Calculated properties

We ran HSE on the (010) surface of strontium trisulfide (SrS₃) (space group #41) (12.1 Å film) and found that its CBM depth below vacuum is 3.23 eV.
We ran optB88-vdW on Zr3CuAl3Si2 (space group P-62m) and found that its DOS near EF (about ±0.2 eV) is 0.372 states/eV per atom.
We ran GGA-PBEsol on the P_N defect (site 2 of 6) in scandium gallium aluminum nitride ScGaAl₄N₆ (space group #156) (1 in 24) and found that its substitution energy E_sub is 4.11 eV.
We ran DD-PBE0+SOC on Ge₈S₃Se₄Te (space group #6) and found that its computed maximum gap around the Fermi energy is 1.146 eV and its computed E_LUMO − E_HOMO is 1.146 eV.
We ran HSE on a neutral S vacancy (2-fold site) in In5As3S3 (space group Pm) (33-atom cell) and found that its computed maximum gap around the Fermi energy is 0.711 eV and its computed E_LUMO − E_HOMO is 0.711 eV.
When the In_Bi defect in bismuth oxyselenide (Bi₂O₂Se) (space group #139) (1 in 10) is calculated with HSE, the a-axis length is 3.857 Å, the c-axis length is 12.23 Å, the average bond length at the dopant site (4 nearest neighbors) is 2.265 Å and the change in cell volume per atom is -1.095 %.
We ran HSE on the (10-10) surface of La-Ir-Pt-Sn compound La₃Ir₂PtSn₃ (space group #189) (13.0 Å film) and found that its workfunction is 2.73 eV.
When BaZrO3 (space group I4/mcm) is calculated with HSE06+BSE, the real part of the complex refractive index at 589 nm with excitonic effects is 2.238.
When the Au_Be defect in behoite (BeH₂O₂) (1 in 8) is calculated with M06-2X (remark: doubtful), the computed maximum gap around the Fermi energy is 5.338 eV.
We ran r²SCAN on the Fe_Mn defect in Mg-Mn-Rh compound MgMnRh₂ (space group #123) (1 in 8) and found that its DOS near EF (about ±0.4 eV) is 0.631 states/eV per atom, its spin polarization ratio near the Fermi energy is -4.16 %, its total spin moment per cell is 0.841 μB and its maximum site-projected spin moment is 3.968 μB.
We ran HSEsol on the (100) surface of Mg-Zn-Al compound MgZn₂Al₂ (space group #139) (5.8 Å film) and found that its workfunction is 4.15 eV.
We ran vdW-DF2 on the (110) surface of Hf-Nb-Zn compound Hf₂Nb₂Zn (space group #139) (4.7 Å film) (remark: doubtful: it includes the strain energy of another functional's geometry) and found that its γ_surf is 1.70 J/m^2.
When Ag₃Sc₃Se₅Te (space group #157) is calculated with r²SCAN, the cell volume per atom is 22.6 Å³/atom.
When ordered Sc₀.₁₂₅In₀.₈₇₅N (space group #12) is calculated with r²SCAN, the computed maximum gap around the Fermi energy is 0.776 eV and the computed E_LUMO − E_HOMO is 0.776 eV.
When the cadmium magnesium zinc oxide CdMgZnO₃ (space group #36) is calculated with PBEsol+D3 (remark: doubtful: it includes the strain energy of another functional's geometry), the energy relative to the composition-weighted average of CdZn₂O₃ and CdMg₂O₃ in their P21 forms is -4.109 meV atom⁻¹.
We ran SevenNet-0 (machine-learned potential) on the (100) surface of barium iridium oxide Ba₃IrO₇ (space group #127) (3.9 Å film) and found that its γ_surf is 0.45 J/m^2.
When the neutral V_Ag defect in potassium tetrafluoroargentate (KAgF₄) (space group #140) (24-atom cell, from the pure elements) is calculated with GGA-PBEsol, the defect formation energy is 6.44 eV.
We ran DFT-LDA on the zirconium aluminum chromium oxide Zr₆AlCrO₂ (space group #38) and found that its cell volume per atom is 15.9 Å³/atom.
When the vanadium tungsten oxide VWO₅ (space group #85) is calculated with r²SCAN (remark: doubtful), the directional harmonic mean hole mass ⟨1/mh*⟩⁻¹ is 2.458 mₑ.
When Al₅B₂₀C₂N₂₃ (space group #1) (far pair) is calculated with r²SCAN, the a-axis length is 6.544 Å, the b-axis length is 8.038 Å, the c-axis length is 8.032 Å and the closest separation of the C atom pair is 3.578 Å.
We ran PBEsol+DMFT on Br substituting for C in Ti3AlC (space group Pm-3m) (25% Br) and found that its maximum dynamically screened moment of a d shell in the paramagnetic state is 0.176 μB and its instantaneous d-shell moment (maximum over sites) is 1.656 μB.
We ran PET-MAD-S 1.6 (machine-learned potential) on Ag₄CaGe₃ScSr (space group #24) and found that its VRH shear modulus G is 25.12 GPa, its Hill-averaged Young's modulus is 66.73 GPa, its highest Γ-point phonon frequency of the simulation cell is 215.9 1/cm, its energy relative to the composition-weighted average of Ca₂ScAg₄Ge₃ and Sr₂ScAg₄Ge₃ in their P-4m2 forms is 3.339 meV atom⁻¹, its Poisson's ratio (Hill) is 0.328 and its polycrystalline P-wave velocity is 3.959 km s⁻¹.
When S substituting for Se in Y8SiTe3Se3 (space group R-3m) (1 in 6) is calculated with r²SCAN, the a-axis length is 8.274 Å, the c-axis length is 20.96 Å, the average bond length at the dopant site (6 nearest neighbors) is 2.758 Å and the change in cell volume per atom is -0.869 %.
When the Ca-Ru-Ga compound CaRu₂Ga₃ (space group #63) is calculated with HSE, the computed band gap is 0.00 eV.